r2SCAN+rVV10 on r2SCAN geometries predicts that one impact of a neutral 15 eV Ar atom on W(110) loaded with 14.2 O per nm², starting from the bare surface (incident along the normal, aimed at a point 0.1 Å from the middle of the widest gap between the top atoms, on a line that passes 1.47 Å from O 1.2 Å above the top and 1.59 Å from O 1.2 Å above the top, slab at 0 K, at the moment of the greatest force on the projectile) (remark: not checked against measurements; one trajectory, not a mean) has a potential energy relative to the slab at rest and the projectile at infinity of 10.64 eV. PBEsol on r2SCAN geometries predicts that one impact of a neutral 35 eV Ar atom on free monolayer of h-BN (incident along the normal, aimed at a point 0.1 Å from the highest B atom, on a line that passes 0.10 Å from B at the top and 1.38 Å from N at the top, slab at 0 K, at the moment of the greatest force on the projectile) (remark: not checked against measurements; one trajectory, not a mean) has a potential energy relative to the slab at rest and the projectile at infinity of 16.34 eV. RPBE on r2SCAN geometries predicts that one impact of a neutral 50 eV Kr atom on bare (100) face of Si with tilted dimers in p(2×2) periodicity (incident along the normal, on a line that passes 1.79 Å from Si at the top and 0.84 Å from Si 1.4 Å below the top, slab at 0 K, at the moment of the greatest force on the projectile) (remark: not checked against measurements; one trajectory, not a mean) has a potential energy relative to the slab at rest and the projectile at infinity of 13.17 eV. r2SCAN predicts that one impact of a neutral 5 eV O atom on a-Si3N4 with F and NH after structural rearrangement (incident along the normal, aimed at a point 0.1 Å from the highest Si atom, on a line that passes 0.69 Å from F 0.6 Å above the top and 0.10 Å from Si 0.8 Å below the top, slab at 0 K, at the moment of the greatest force on the projectile) (remark: not checked against measurements; one trajectory, not a mean; a learned potential made the glass) has a potential energy relative to the slab at rest and the projectile at infinity of 2.13 eV. r2SCAN predicts that one impact of a neutral 50 eV Ar atom on fluorinated monoclinic HfO2(-111) at a coverage of 18.3 F nm⁻² (incident along the normal, aimed at a point 0.1 Å from the highest Hf atom, on a line that passes 0.54 Å from F 1.8 Å above the top and 0.10 Å from Hf at the top, slab at 0 K, at the moment of the greatest force on the projectile) (remark: not checked against measurements; one trajectory, not a mean) has a potential energy relative to the slab at rest and the projectile at infinity of 16.76 eV. r2SCAN+rVV10 on r2SCAN geometries gives one impact of a neutral 25 eV Ar atom on bare Mo(110) (incident along the normal, aimed at a point 0.1 Å from the highest Mo atom, on a line that passes 0.10 Å from Mo at the top and 1.47 Å from Mo 2.1 Å below the top, slab at 0 K, at the moment of the greatest force on the projectile) (remark: not checked against measurements; one trajectory, not a mean) a potential energy relative to the slab at rest and the projectile at infinity of 18.57 eV. PBEsol on r2SCAN geometries gives one impact of a neutral 4 eV Xe atom on Pt(111) without adsorbates (incident at 45° from the normal, on a line that passes 0.89 Å from Pt at the top and 1.11 Å from Pt at the top, slab at 0 K, at the moment of the greatest force on the projectile) (remark: not checked against measurements; one trajectory, not a mean) a potential energy relative to the slab at rest and the projectile at infinity of 1.49 eV. r2SCAN+rVV10 on r2SCAN geometries gives one impact of a neutral 5 eV Cl atom on Ru(0001) without adsorbates (incident along the normal, aimed at a point 0.1 Å from the highest Ru atom, on a line that passes 0.10 Å from Ru at the top and 1.48 Å from Ru 2.0 Å below the top, slab at 0 K, at the moment of the greatest force on the projectile) (remark: not checked against measurements; one trajectory, not a mean) a potential energy relative to the slab at rest and the projectile at infinity of 2.95 eV. PBEsol on r2SCAN geometries predicts that one impact of a neutral 50 eV Ar atom on clean Si0.5Ge0.5(100) with the p(2×2) buckled-dimer reconstruction (incident along the normal, aimed at a point 0.1 Å from the highest Si atom, on a line that passes 0.10 Å from Si 0.9 Å below the top and 1.97 Å from Ge 3.1 Å below the top, slab at 0 K, at the moment of the greatest force on the projectile) (remark: not checked against measurements; one trajectory, not a mean) has a potential energy relative to the slab at rest and the projectile at infinity of 22.77 eV. r2SCAN gives one impact of a neutral 5 eV H atom on GaN(0001) partially Cl-terminated, 3 Cl to every 4 top-layer Ga (incident along the normal, on a line that passes 1.42 Å from Cl 1.8 Å above the top and 0.16 Å from Ga 0.1 Å below the top, slab at 0 K, at the moment of the greatest force on the projectile) (remark: not checked against measurements; one trajectory, not a mean) a potential energy relative to the slab at rest and the projectile at infinity of 3.86 eV. r2SCAN+rVV10 on r2SCAN geometries gives one impact of a neutral 50 eV Ar atom on (0001) surface of α-quartz SiO2 with 9.7 geminal silanols per nm², after 6.3 OH/nm² have been substituted by Cl (incident along the normal, on a line that passes 1.52 Å from Cl 0.7 Å above the top and 1.33 Å from O 2.2 Å below the top, slab at 0 K, at the moment of the greatest force on the projectile) (remark: not checked against measurements; one trajectory, not a mean) a potential energy relative to the slab at rest and the projectile at infinity of 12.28 eV. r2SCAN gives one impact of a neutral 25 eV Ar atom on rearranged form of amorphous Al2O3 with F (incident along the normal, on a line that passes 0.41 Å from Al 1.6 Å below the top and 1.94 Å from O 0.8 Å below the top, slab at 0 K, at the moment of the greatest force on the projectile) (remark: not checked against measurements; one trajectory, not a mean; a learned potential made the glass) a potential energy relative to the slab at rest and the projectile at infinity of 13.69 eV. RPBE on r2SCAN geometries predicts that one impact of a neutral 50 eV Ar atom on initially bare TiN(100), after adding 8.4 Cl per nm² (incident along the normal, aimed at a point 0.1 Å from the highest atom, which is Cl, on a line that passes 0.10 Å from Cl 2.2 Å above the top and 0.10 Å from Ti at the top, slab at 0 K, at the moment of the greatest force on the projectile) (remark: not checked against measurements; one trajectory, not a mean) has a potential energy relative to the slab at rest and the projectile at infinity of 25.59 eV.